Simulation summary

Within r²SCAN+U, Cu₂Rb₃F₇ [I4/mmm] is found to have a nearest neighbours (Cu–F) of 1.89 Å and a nearest neighbours (Rb–F) of 2.82 Å.
Within r2SCAN, Zn₉Cu₂Sc [I4₁/amd] is found to have a volume of 14.3 Å³ per atom.
Sn₃Hf₅N [P6₃/mcm] was studied in r2SCAN, where its permittivity at 633 nm (ε1) equals 8.6 and its permittivity at 633 nm (ε2) equals 19.
Within r2SCAN, HgPbSrO₂Cl₂ [Cm] is found to have an elastic constant (C11) of 74.1 GPa, an elastic constant (C12) of 36.7 GPa, an elastic constant (C13) of 26.9 GPa, an elastic constant (C22) of 70.7 GPa, an elastic constant (C23) of 29.6 GPa and an elastic constant (C33) of 59.2 GPa.
Rh₄Mg₃Si [I4/mmm] was studied in r2SCAN, where its states at the Fermi level per eV per atom of its element (Rh 4d) equals 0.38 and its states at the Fermi level per eV per atom of its element (Si 3p) equals 0.22.
TcCoO₄Cl [P1̄] was studied in r²SCAN+U+rVV10 shifted to the HSE06 gap, where its calculated onset above band gap equals 0.21 eV, its onset of direct absorption at 10 per μm equals 3.15 eV, its direct absorption at 589 nm equals 0.00 per μm and its efficiency of an ideal solar cell 0.5 μm thick by direct absorption equals 9.0 %.
Within r2SCAN, Zn₃Au₂Ba₂ [C2/m] is found to have a permittivity at 633 nm (ε1) of -7.7 and a permittivity at 633 nm (ε2) of 17.
Within r2SCAN, Ni₂CaGeAs [I4mm] is found to have a states at the Fermi level per eV per atom of its element (Ca 3d) of 0.37, a states at the Fermi level per eV per atom of its element (Ni 3d) of 0.80, a states at the Fermi level per eV per atom of its element (Ge 4s) of 0.042, a states at the Fermi level per eV per atom of its element (Ge 4p) of 0.39, a states at the Fermi level per eV per atom of its element (As 4s) of 0.038 and a states at the Fermi level per eV per atom of its element (As 4p) of 0.40.
Bi₂NiLa [P4/nmm] was studied in r²SCAN+rVV10, where its electrons per atom (filled shells, La 5d) equals 2.2, its electrons per atom (filled shells, La 4f) equals 0.2, its band centre from the Fermi level (filled shells, La 4f) equals -1.54 eV, its electrons per atom (filled shells, Ni 3d) equals 9.0, its band centre from the Fermi level (filled shells, Ni 3d) equals -1.51 eV and its electrons per atom (filled shells, Bi 6s) equals 1.7.
Within r²SCAN+rVV10, BiIn [Immm] is found to have a calculated band gap with spin-orbit coupling of 0.00 eV.
CuBrCl [Cmc2₁] was studied in r²SCAN+rVV10, where its hole mass (along a) equals 3.1 m_e, its hole mass (along c) equals 3.8 m_e and its hole mass (along b) equals 45 m_e.
Within r2SCAN, SnHf₂Sb₃ [P4̄m2] is found to have a bulk modulus of 94 GPa.
ZnBi₂O₄ [C2/m] was studied in r²SCAN+rVV10 (remark: elastically unstable), where its elastic constant (C44) equals -3.5 GPa, its elastic constant (C55) equals 29.4 GPa, its elastic constant (C66) equals 21.4 GPa, its elastic constant (C15) equals -4.1 GPa, its elastic constant (C25) equals -0.2 GPa and its elastic constant (C35) equals 2.9 GPa.
BiSc₆Sb₅ [C2/m] was studied in r²SCAN+rVV10, where its mean Bader basin volume (Sc) equals 12.3 Å³, its mean Bader basin volume (Bi) equals 39.2 Å³ and its mean Bader basin volume (Sb) equals 38.4 Å³.
RuFeSr₃O₇ [I4mm] was studied in r²SCAN+U, where its nearest neighbours (Ru–O) equals 1.88 Å, its nearest neighbours (Fe–O) equals 1.95 Å and its nearest neighbours (Sr–O) equals 2.38 Å.
RhNbAs₂ [Pnma] was studied in r2SCAN, where its states at the Fermi level per eV per atom of its element (Nb 4d) equals 0.70, its states at the Fermi level per eV per atom of its element (Rh 4d) equals 0.51, its states at the Fermi level per eV per atom of its element (As 4s) equals 0.019 and its states at the Fermi level per eV per atom of its element (As 4p) equals 0.19.
C₃H₄N₄ [P1̄] was studied in r²SCAN+rVV10, where its electron mass (at 10° from [01−1]) equals 4.0 m_e, its electron mass (at 21° from [1−1−1]) equals 7.3 m_e and its electron mass (at 3° from a) equals 8.6 m_e.
Within r2SCAN, SnAu₂Ca₂ [C2/c] is found to have a colour CIELAB (L*) of 82, a colour CIELAB (a*) of -1, a colour CIELAB (b*) of 4 and a colour CIELAB (C*) of 4.
Within r2SCAN, Cu₂BaSb₂ [I4/mmm] is found to have an absorption of a small sphere in water (400 to 700 nm) of 14 μm²/μm³ and an absorption of a small sphere in water (700 to 1350 nm) of 7.9 μm²/μm³.
AuPO₄ [C2/c] was studied in GW (G0W0 from r²SCAN), where its calculated band gap equals 4.26 eV.
ordered Cs₁.₅K₀.₅CuP [Pm] was studied in r²SCAN+rVV10 shifted to the HSE06 gap, where its refractive index at long wavelengths equals 2.51, its electronic permittivity equals 6.30, its refractive index at 589 nm equals 2.98, its birefringence at long wavelengths equals 0.270, its birefringence at 589 nm equals 0.787 and its onset of direct absorption at 1 per μm equals 1.69 eV.
AuSrBaN [Cmcm] was studied in r²SCAN+rVV10 shifted to the HSE06 gap, where its refractive index at 589 nm (along a) equals 2.31, its refractive index at 589 nm (along b) equals 3.97 and its refractive index at 589 nm (along c) equals 2.82.
Within r2SCAN, TiTaSnC [P-6m2] is found to have a states at Fermi level with spin-orbit coupling of 0.57 per eV per atom.
Pd₂CaAs [Pnma] was studied in r2SCAN, where its interband ε2 (0.5 eV) equals 32, its interband ε2 (0.75 eV) equals 26, its interband ε2 (1 eV) equals 19, its interband ε2 (1.25 eV) equals 14, its interband ε2 (1.5 eV) equals 14 and its interband ε2 (2 eV) equals 14.